Within rev-vdW-DF2, 1T-hafnium disulphide (+1.5% (0001) biaxial strain) is found to have a cell volume per atom of 23 Å³ per atom. Within r2SCAN meta-GGA, Pb3Sn2S4Se (R3m) ((0001)-plane biaxial strain: +1.6%, cell clamped out of plane) is found to have a minimum first-shell coordination distance d_min of S of 2.955 Å and a d_max from S to its first coordination shell of 3.040 Å. W2IrAg (Pmmm) was studied in HSE06 hybrid DFT, where its calculated bandgap energy equals 0.0 eV. Within PBEsol+DMFT, AlTiSiN (P63mc) is found to have a calculated bandgap energy of 0.0 eV. Within GFN1-xTB (tight binding), Al5As4Sb (I-4) (-1.6% [001] uniaxial strain) is found to have a cell volume per atom of 22 Å³ per atom. Sr5Te4Se (C2/m) was studied in DFT (PBEsol), where its B0 equals 37 GPa. Within r2SCAN meta-GGA, intermetallic FeCoAl2 (Fm-3m) (under 10 GPa pressure) is found to have a lattice constant a of 5.576 Å, a crystallographic density Dx of 6.466 g cm⁻³, an avg. NN distance rNN of 2.414 Å, a minimum first-shell coordination distance d_min of Fe of 2.414 Å, a d_max from Fe to its first coordination shell of 2.414 Å and a volume strain εV of -4.479 %. Within PBEsol+DMFT, K2NaTiOF5 (I4mm) is found to have a maximum dynamically screened moment of a d shell in the paramagnetic state of 0.030 μ_B and a highest instantaneous on-site magnetic moment of the d electrons of 1.107 μ_B.